{"compound": "Hf-Co-Zn compound Hf3Co2Zn3", "space_group": "Cmcm", "system": "(001) surface plane", "method": "r2SCAN", "work function [eV]": 4.28}
{"compound": "Ga-Al-Bi compound Ga7AlBi8", "space_group": "F-43m", "method": "PBEsol", "volume [Å³ per atom]": 31.8}